{"compound": "La2PtAl3", "space_group": "R-3m", "method": "BEEF-vdW", "formation energy [eV/atom]": -0.7}
{"compound": "SrInS2Cl", "space_group": "C2/m", "method": "PET-MAD-S 1.6 (machine-learned potential)", "formation energy [eV/atom]": -1.6}
{"compound": "Mg3ZnO4", "space_group": "C2/m", "method": "MACE-MPA-0 (machine-learned potential)", "formation energy [eV/atom]": -2.5}
{"compound": "Au2HgGeS2Te2", "space_group": "C2", "method": "DFT-PBEsol", "formation energy [eV/atom]": -0.1}
{"compound": "Al8PAs6Sb", "space_group": "R3m", "method": "DFT (LDA)", "remark": "doubtful: it includes the strain energy of another functional's geometry", "formation energy [eV/atom]": -0.4}
{"compound": "K5H3F2", "space_group": "C2/m", "method": "DFT-r2SCAN", "formation energy [eV/atom]": -1.3}
{"compound": "VMo3", "space_group": "Fm-3m", "method": "MS0", "formation energy [eV/atom]": -0.1}
{"compound": "Ag2PbCdCl6", "space_group": "R3", "method": "DFT-PBEsol", "formation energy [eV/atom]": -0.9}
{"compound": "VMnZn", "space_group": "I4mm", "method": "DFT-HSE06", "formation energy [eV/atom]": 0.5}
{"compound": "Mg2OsRuO8", "space_group": "P2", "method": "r²SCAN+rVV10", "formation energy [eV/atom]": -1.7}
{"compound": "Zr3Pd2PtZn3In3", "space_group": "Imm2", "method": "BEEF-vdW", "remark": "doubtful: it includes the strain energy of another functional's geometry", "formation energy [eV/atom]": -0.4}
{"compound": "Y2La4Pd3Pt3", "space_group": "I4/mmm", "method": "PET-MAD-S 1.6 (machine-learned potential)", "formation energy [eV/atom]": -1.0}
{"compound": "Ti3GeTe8", "space_group": "P2", "method": "DFT-r2SCAN", "formation energy [eV/atom]": -0.5}
{"compound": "HgAg2I4", "space_group": "I-42m", "method": "DFT-r2SCAN", "formation energy [eV/atom]": -0.5}
{"compound": "SeAsPO6F2", "space_group": "P3", "method": "r²SCAN+D3(BJ)", "formation energy [eV/atom]": -1.5}
{"compound": "Cs2PdBr3Cl", "space_group": "Amm2", "method": "PET-MAD-S 1.6+D3(BJ) (machine-learned potential)", "formation energy [eV/atom]": -1.6}
{"compound": "MoNiGe", "space_group": "Imma", "method": "DFT (LDA)", "remark": "doubtful: it includes the strain energy of another functional's geometry", "formation energy [eV/atom]": -0.2}
{"compound": "AgCuCdSiSe4", "space_group": "I-4", "method": "AM05", "formation energy [eV/atom]": -0.3}
{"compound": "Ca3Zn2P4", "space_group": "C2/m", "method": "DFT-PBEsol", "formation energy [eV/atom]": -0.9}
{"compound": "Zr2CuHg", "space_group": "P4/mmm", "method": "DFT-PBEsol", "formation energy [eV/atom]": -0.2}
{"compound": "Zn2Cd2SSe2Te", "space_group": "Cm", "method": "SevenNet-0 (machine-learned potential)", "formation energy [eV/atom]": -0.6}
{"compound": "Li2TlPBr6", "space_group": "R-3", "method": "PET-OMat-S (machine-learned potential)", "formation energy [eV/atom]": -1.0}
{"compound": "AlGaTe2", "space_group": "Cm", "method": "HSE06+D3(BJ)", "formation energy [eV/atom]": -0.4}
{"compound": "HgZnSn2As4", "space_group": "I-4", "method": "DFT-r2SCAN", "formation energy [eV/atom]": -0.2}
{"compound": "LaNiSb", "space_group": "P63/mmc", "method": "DFT (LDA)", "formation energy [eV/atom]": -0.9}
{"compound": "Nb2IrCu", "space_group": "P4/mmm", "method": "DFT-HSE06", "remark": "doubtful: it includes the strain energy of another functional's geometry", "formation energy [eV/atom]": -0.2}
{"compound": "Y2ScAlO6", "space_group": "C2/m", "method": "DFT-HSE06", "formation energy [eV/atom]": -3.5}
{"compound": "V3Zn4", "space_group": "P6/mmm", "method": "vdW-DF-cx", "formation energy [eV/atom]": 0.2}
{"compound": "TaCo2B2", "space_group": "I4/mmm", "method": "DFT-PBEsol", "formation energy [eV/atom]": -0.6}
{"compound": "CrFeCoSi", "space_group": "F-43m", "method": "OFR2", "remark": "doubtful: it includes the strain energy of another functional's geometry", "formation energy [eV/atom]": -0.2}
{"compound": "PdCu2In", "space_group": "P4/mmm", "method": "DFT (LDA)", "formation energy [eV/atom]": -0.2}
{"compound": "SnSi4C", "space_group": "Imm2", "method": "DFT (LDA)", "formation energy [eV/atom]": 0.4}